{"formula": "SrAlPt₂Ga₄", "sg": "Amm2", "xc": "r2SCAN", "crystal density [g/cc]": 8.813, "nearest-neighbor distance averaged over all atoms [Å]": 2.616, "cell parameter a [Å]": 7.234, "unit cell dimension b [Å]": 4.214, "c [Å]": 9.687, "⟨dNN⟩ (Al site, 13-fold coordination) [Å]": 3.080}
{"formula": "ScPOTeSe2", "sg": "P1", "xc": "HSE06", "volume per atom [Å3/atom]": 27}